Computed values

a single Fe adatom on Cu(110); transition-state theory on PBEsol with r²SCAN+rVV10's prefactor (remark: the same calculation in r2SCAN+rVV10 missed its lab check on barriers; the adatom is metastable, as it's lower once it enters or rearranges the surface; the prefactor is assumed, and may be tenfold off); rate constant kex(25 °C) per path for exchange with a surface atom: 3.3e+06 s⁻¹; rate constant kex(100 °C) per path for exchange with a surface atom: 5.2e+07 s⁻¹; rate constant kex(250 °C) per path for exchange with a surface atom: 1.2e+09 s⁻¹; rate constant kex(400 °C) per path for exchange with a surface atom: 6.9e+09 s⁻¹
MoP [P-6m2], vacancy-mediated migration of Rh, substituting for P, as a complex with a vacant P site; DFT (r2SCAN) (remark: not checked against measurements; the host rearranges differently round the pair and the lone vacancy); solute–vacancy binding enthalpy at 0 K (positive when the pair is bound): 0.39 eV
amorphous In2O3, In atom (with a share of the trapped electrons; neighbours O at 2.07, 2.07, 2.23 and 2.47 Å; nearest metal In at 2.84 Å; 1.63 Å from the defect) at an O vacancy with one H 2.1 Å away (charge -1; as H on metal; the missing O was bonded to 3 In; the metals nearest to the vacant site are In at 1.6 Å, In at 1.8 Å, In at 2.1 Å, In at 3.6 Å and In at 3.8 Å); DFT (r2SCAN) (remark: a learned potential made the glass; it may ionize in a larger cell; metals trap two of the electrons, and in HSE06 such forms are almost never as stable as charge +1); defect-induced increase in the s-electron population of the atom's sphere: 0.08
ZrSiO4 [I41/amd], N incorporated on the O sublattice adjacent to P incorporated on the Si sublattice, charge -2, Cs symmetry, local vibrational mode: the 2nd highest of 3, in a phonon gap; RPBE at r²SCAN's lattice (remark: its lab check passed, but had no case like this); harmonic wavenumber: 763 cm-1
amorphous SiO2 surface with 4.1 OH groups per nm², band of the Si-O stretch of O bonded to Mo and Si (mixed with the antisymmetric Mo-O stretch of O bonded to Mo and Si; one mode per cell) at the reacting site after the step O-H* + O-MoOCl3* → (O)2MoOCl2* + HCl (earlier: MoOCl4 binds at O-H and loses Cl as HCl), cell area 1.5 nm²; r²SCAN+rVV10 (remark: one small patch, and a learned potential made the glass; the product may have lower forms); mean bond length ⟨r⟩ of the stretching bonds: 1.636 angstrom; longitudinal interatomic force constant (Cartesian IFC) of the bond: 20.4 eV/Å²; assigned motion's contribution to the vibrational band: 50 %
amorphous Ga2O3, O atom (bonded to 3 Ga; 1.81 Å from the defect) at interstitial H (charge +1; as a hydroxyl; nearest metals Ga at 2.4 Å, Ga at 2.5 Å, Ga at 2.8 Å, Ga at 3.0 Å and Ga at 3.1 Å); DFT (r2SCAN) (remark: not checked against measurements; a learned potential made the glass; includes a lasting rearrangement of the glass; without the cell's charged background, about 0.2 eV higher per unit of positive charge; with the core hole its sign may differ); initial-state contribution to the O 1s binding energy shift from the average over O atoms in the defect-free film: 0.22 eV; O 1s BE shift (initial state only, same atom, defective minus pristine): 0.39 eV
GaN(0001), with three Cl for every four top Ga atoms, one impact of a neutral 25 eV Ar atom, incident along the normal, aimed at a point 0.1 Å from the highest atom, which is Cl, on a line that passes 0.13 Å from Cl 2.1 Å above the top and 0.40 Å from Ga at the top, slab at 0 K, at the moment of the greatest force on the projectile; PBEsol on r²SCAN geometries (remark: not checked against measurements; one trajectory, not a mean); potential energy relative to the slab at rest and the projectile at infinity: 12.57 eV
V_O defect in the interface region of a-Al2O3 on a-SiO2, 1.2 Å into the a-Al2O3 from interface 2; TASK (remark: one site in one model; shallow levels aren't counted; a lower structure may be missing); stable defect charge at EF − EV = 0, with EV that of a-Al2O3: 2 e; q at EF = E_CBM of amorphous Al2O3: -2 e
Si [Fd-3m], interstitial Ni at the perfect 60° dislocation, Burgers vector 1/2⟨110⟩, line along ⟨110⟩, glide plane (111), core structure: glide set, with a 5/7 ring and its core atoms paired along the line, one defect per 15.4 Å of line; DFT (r2SCAN); nearest-neighbour distance of Ni in the bulk, charge state 0: 2.29 angstrom; Löwdin charge of Ni in the bulk, charge state 0: 0.51 e; ΔV_rel (bulk, q = 0): 4.3 Å³
alpha-Al2O3 [R-3c], Tc incorporated on the Al sublattice, charge +2, spin 1, about C1 symmetry, nucleus: Al with 6 O at 1.84 to 1.96 Å, 3.32 Å from the atom with the most spin; hybrid DFT (HSE06); ²⁷Al nuclear quadrupole coupling constant (NQCC): -2.28 MHz; asymmetry parameter of the electric-field-gradient (EFG) tensor: 0.70; atomic spin population (Voronoi partitioning): 0.006 electrons; s contribution to the site's PAW-sphere spin magnetisation: 0.002 electrons; integrated p spin density inside the atomic PAW sphere: 0.003 electrons; integrated d spin density inside the atomic PAW sphere: 0.002 electrons
In-Ga-Zn oxide (amorphous, 2:3:1 metal atomic ratio), Ga atom (bonded to 5 O; 3.77 Å from the defect) at an O vacancy holding one H (charge +1; as H on metal; the missing O was bonded to 1 In and 2 Ga; nearest metals Ga at 1.8 Å, In at 2.2 Å, Ga at 2.5 Å, Ga at 3.4 Å and Ga at 3.8 Å); DFT (r2SCAN) (remark: such values missed their lab check; a learned potential made the glass); quadrupole interaction constant C_Q of the ⁷¹Ga nucleus: -35.0 MHz; EFG tensor asymmetry: 0.58
4H-SiC, Er incorporated on the Si sublattice, 1×10²⁰ defects per cm³ on Si k sites of the 4H polytype, +1 charge state, 2 unpaired electrons each, excluding scattering by free carriers, orientationally averaged; PBEsol (partly with r²SCAN force constants) + T-matrix and Boltzmann transport (remark: the same calculation in r2SCAN missed its lab check on dopants that give free carriers; leaves out scattering by the defect's spin or reorientation; rough, as its electronic state depends on the k-points; sensitive to a small gap between the defect's levels); lattice thermal conductivity κL at 300 K in the mass-only approximation for defect scattering: 140 W/(m·K)
bare Al(111), ordered monolayer of the amine C4H11N (R-NH2 → RNH2*, R = butyl), 3.63 molecules per nm², 1 per cell; rev-vdW-DF2 (remark: this kind of calculation missed its lab check; such changes were mostly too negative; a thicker slab binds a little more weakly); Φ_coated − Φ_uncoated: -2.38 eV
reaction Ru(CH3)Cp(CO)2* → Ru(cyclo[CCHCHCHCH])(CH3)(CO)2* + H* on Ru(0001) precovered with 10.1 O per nm², surface cell area 1.59 nm²; RPBE//rev-vdW-DF2 (remark: the reactant is unbound in this method, so this means little); activation energy from the adsorbed reactant: 0.28 eV
amorphous InGaZnO4 quenched at 3 K/ps, O atom (bonded to 1 In, 1 Ga and 1 Zn; 2.74 Å from the defect) at an O vacancy with one H 2.2 Å away (charge -1; as H on metal; the missing O was bonded to 2 Ga and 1 Zn; the metals nearest to the vacant site are Ga at 1.6 Å, Ga at 1.6 Å, Zn at 2.1 Å, Ga at 3.2 Å and Zn at 3.4 Å); DFT (r2SCAN) (remark: not checked against measurements; a learned potential made the glass; metals trap two of the electrons, and in HSE06 such forms are almost never as stable as charge +1; without the cell's charged background, about 0.2 eV higher per unit of positive charge; with the core hole its sign may differ); initial-state contribution to the O 1s binding energy shift from the average over O atoms in the defect-free film: -0.42 eV; O 1s BE shift (initial state only, same atom, defective minus pristine): -0.06 eV
CHOH on acac-precovered Ir(111) (1.9 acac/nm²), 1.61 nm² cell, acac: acetylacetonate; RPBE//rev-vdW-DF2 (remark: the same calculation in rev-vdW-DF2 missed its lab check on clean surfaces; the clean surface's cell may differ in width); shift in adsorption energy vs. the clean surface (positive if weaker): 0.24 eV
Al3Ni2 [P-3m1], vacancy-mediated migration of Cr, substituting for Al, as a complex with a vacant Al site; RPBE on r²SCAN geometries (remark: not checked against measurements; an upper bound; activation energies built on it missed their lab check); migration barrier within the (001) plane: 0.63 eV; Em (3D), upper bound: 1.12 eV; energy of the highest solute–vacancy exchange transition state above the lowest-energy solute–vacancy pair: 0.56 eV
the reaction CH3CHC* → CH2CHC* + H* on Si/Ti-terminated C54-TiSi2(131) (axes a < b < c); harmonic transition-state theory on optB88-vdW//rev-vdW-DF2 (remark: the same calculation in rev-vdW-DF2 missed its lab check on barriers); 200 °C forward rate constant, log10(k/s⁻¹): 9.8; 300 °C forward rate constant, log10(k/s⁻¹): 10.3; 400 °C forward rate constant, log10(k/s⁻¹): 10.7; lg(k_rev/s⁻¹) at 300 °C, site-normalised, unit coverages: 10.3
cubic diamond (C), O-vacancy complex, total magnetic moment 0 μB for q = +2 and 1 μB for q = +1; HISS + one-dimensional multiphonon theory with HSE06 coupling (remark: may be a broken-symmetry spin state; such values missed their lab check badly, and real capture can be far faster); hole capture cross section by direct multiphonon emission at 300 K for the defect in charge state +1: 4.7e-19 cm²
AlNi [Pm-3m], vacancy-mediated migration of Os, substituting for Ni, as a complex with a vacant Ni site; DFT (r2SCAN); transition-state osmium magnetic moment: 0 μ_B; relaxation volume at the saddle point: 4.6 Å³; shortest Os-Ni interatomic distance at the saddle point: 2.48 angstrom; shortest Os-Al interatomic distance at the saddle point: 2.48 angstrom
reaction Rh(acac)(cod)* → Rh(cyclo[CCH2CH2CHCHCH2CH2CH])(acac)* + H* on Rh(211) precovered with 5.6 CH3 per nm², 1.78 nm² cell, acac: acetylacetonate, cod: 1,5-cyclooctadiene; harmonic transition-state theory on r²SCAN+rVV10//rev-vdW-DF2 (remark: the same calculation in rev-vdW-DF2 missed its lab check on clean surfaces' barriers; the slab's lower magnetic state isn't used; may be too fast, as any rise to the separated fragments isn't counted); 200 °C forward rate constant, log10(k/s⁻¹): 9.2; 300 °C forward rate constant, log10(k/s⁻¹): 9.9; 400 °C forward rate constant, log10(k/s⁻¹): 10.3; log10(reaction probability per collision from the gas) at 300 °C, site blocking by the layer ignored: 0.0
gas-phase dissociative electron attachment e⁻ + Sc(NMe2)2(OH) → Sc(NMe2)(OH) + NMe2⁻; ωB97M-V//ωB97X-D3(BJ) (remark: not checked against measurements); thermochemical onset at 0 K: 3.26 eV
Bi/β-Si3N4(0001) (single adatom, clean surface), adsorbed without reacting with the surface; DFT (PBEsol) (remark: the same calculation in r2SCAN+rVV10 missed its lab check; the surface is metastable, as it has a lower form); adatom binding energy Eb, free-atom reference (positive = bound): 3.08 eV
amorphous In-Ga oxide (In:Ga = 1:1), Ga atom (neighbours O at 1.81, 1.89 and 1.91 Å; H at 1.61 Å; nearest metal In at 2.97 Å; 1.61 Å from the defect) at an O vacancy holding one H (charge -1; as H on metal; the missing O was bonded to 3 In and 1 Ga; nearest metals Ga at 1.9 Å, In at 2.4 Å, In at 2.6 Å, In at 2.7 Å and In at 3.1 Å); r²SCAN ΔSCF (remark: not checked against measurements; a learned potential made the glass; it may ionize in a larger cell; metals trap two of the electrons, and in HSE06 such forms are almost never as stable as charge +1; includes a lasting rearrangement of the glass; without the cell's charged background, about 0.2 eV higher per unit of positive charge); Ga 2p BE shift vs. mean Ga BE of the defect-free film: 0.05 eV
VN [P-6m2], dissolved Mn, rich limits set by the pure elements or spontaneous vacancies, ignoring other compounds; PBEsol on r²SCAN geometries (remark: not checked against measurements; this route is in doubt); equilibrium activation energy for diffusion by the interstitial mechanism, relative to its most stable site (V-rich limit): 7.64 eV; equilibrium activation energy for diffusion by the interstitial mechanism, relative to its most stable site (N-rich limit): 10.40 eV
otherwise bare Si(001)-(2×1), reaction SiH2Cl* → SiH2* + Cl* (decomposition of an adsorbed fragment; the group's Cl moves to a surface Si atom that is three or more bonds from its site, and its Si atom bonds to a surface Si atom that is two bonds from its site) at the two atoms of one dimer (Ge-SiH2Cl and Ge-Cl), 2.36 nm² surface cell; transition-state theory on rev-vdW-DF2//r²SCAN+rVV10 (remark: r2SCAN+rVV10 missed its lab check on barriers; a state with two lone dangling bonds may have a lower, spin-polarized form; the reference surface relaxed to a lower form); log₁₀ of the first-order rate constant for barrier crossing at 400 °C, in s⁻¹: 8.4; log₁₀ of the first-order rate constant for barrier crossing at 600 °C, in s⁻¹: 9.2; log₁₀ of the first-order rate constant for barrier crossing at 800 °C, in s⁻¹: 9.7
single Ti adatom at an A step (with a square microfacet) of Mg(0001); DFT (PBEsol) (remark: the same calculation in r2SCAN+rVV10 missed its lab check on barriers; the adatom is metastable, as it's lower once it enters or rearranges the surface); Ed on the upper terrace (hop mechanism): 0.030 eV; activation energy for adatom hopping along the foot of the step: 0.310 eV; E_hop for descent over the step (from the upper edge): 0.605 eV; Ehrlich–Schwoebel barrier for hopping (step-descent saddle energy minus terrace saddle energy): 0.575 eV; activation energy for step descent via the exchange mechanism, starting at the upper edge: 0.058 eV; Ehrlich–Schwoebel barrier for exchange (step-descent saddle energy minus terrace saddle energy): 0.028 eV
initially unpassivated niobium (110) surface with iodine adsorbed to an areal density of 9.8 atoms/nm², removal of one surface atom as NbI(g), 0.92 nm² surface cell; RPBE//r²SCAN+rVV10 (remark: not checked against measurements; a rebuilt layer, which a real surface needn't reach; an upper bound); energy cost of removal at the easiest site found, with any ligands abstracted from the surface: 4.86 eV
a-GaZnO (Ga:Zn = 1:1), Zn atom (bonded to 5 O at 1.99 to 2.47 Å), no defects, quench #7; r²SCAN with semicore states (remark: such values missed their lab check; a learned potential made the glass); ⁶⁷Zn quadrupole coupling constant (C_Q): -21.7 MHz
bare Co(0001), surface Co atom (bonded to 9 Co, and to O of the adsorbate; 0.1 Å above the adsorbate-free surface's top heavy atom; one of 2 alike) beside intact adsorbed acetone, coverage 1.19 per nm²; r²SCAN+rVV10; smallest bond length d(Co–Co): 2.42 angstrom; upper end of the Co–Co bond-length range: 2.56 angstrom; Co–O bond length to the adsorbate: 2.02 angstrom
aqueous [Bi(SO4)(OH)(H2O)6], square antiprismatic, singlet, ligand bound by 1 sulfuryl O; ligand, in any protonation state: sulfate; ωB97M-V/SMD//B3LYP-D4 with 12 explicit outer waters; total IAO charge on the outer water molecules: 0.00 e
C(CH)CHCHCHCH ring adsorbed on Hf/N-terminated HfN(100); RPBE//rev-vdW-DF2 (remark: the same calculation in rev-vdW-DF2 missed its lab check); ΔE_form (ref. CH4(g) and H2(g)): 7.59 eV